Simulation summary

Q: What does PBEsol ΔSCF on r2SCAN geometries give for the Nb-Ca pair (NbZr–CaZr) in m-ZrO2 (charge -1, atom: Ca with 7 O at 2.20 to 2.38 Å, part of the defect) (remark: such values missed their lab check, which had only other elements)?
A: The Ca 2p BE shift referenced to the calcium-on-zirconium defect with charge -2 is 0.28 eV.

Q: What does HSE06 ΔSCF on r2SCAN geometries give for the Sc-Ca pair (ScGa–CaGa) in wurtzite GaN (charge -1, atom: Ca with 4 N at 2.22 to 2.24 Å, part of the defect) (remark: such values missed their lab check, which had only other elements)?
A: The Ca 2p BE shift referenced to the calcium-on-gallium defect with charge -1 is 0.04 eV.

Q: What does PBEsol ΔSCF on r2SCAN geometries give for the H-Ca pair (H_i–Ca_Al) in wurtzite AlN (P63mc, no. 186) (charge 0, atom: Ca with 5 N at 2.19 to 2.94 Å, part of the defect) (remark: such values missed their lab check, which had only other elements)?
A: The Ca 2p BE shift referenced to the calcium-on-aluminum defect with charge -1 is 1.06 eV.

Q: What does r2SCAN ΔSCF give for the F-Ca pair (FO–CaY) in cubic Y2O3 (Ia-3, no. 206) (charge 0, on the Y site with 6 O at 2.28 Å, atom: Ca with 5 O at 2.29 to 2.36 Å and 1 F at 2.43 Å, part of the defect) (remark: such values missed their lab check, which had only other elements)?
A: The Ca 2p BE shift referenced to the calcium-on-yttrium defect with charge -1 is 0.49 eV, the initial-state term of ΔE_B(Ca 2p) (reference: Ca on the Y site, defect charge -1) is 0.47 eV and the Ca 2p XPS shift due to final-state effects (referenced to calcium substituting for yttrium in the -1 charge state) is 0.02 eV.

Task: estimate the r2SCAN ΔSCF result for the Ga-Ca pair (Ga_i–Ca_Ga) in beta-Ga2O3 (charge 0, on the Ga site with 6 O at 1.94 to 2.07 Å, atom: Ca with 6 O at 2.17 to 2.32 Å, part of the defect) (remark: such values missed their lab check, which had only other elements).
Answer: Ca 2p BE shift referenced to the calcium-on-gallium defect with charge -1 0.58 eV, initial-state term of ΔE_B(Ca 2p) (reference: Ca on the Ga site, defect charge -1) 0.58 eV and Ca 2p XPS shift due to final-state effects (referenced to calcium substituting for gallium in the -1 charge state) 0.00 eV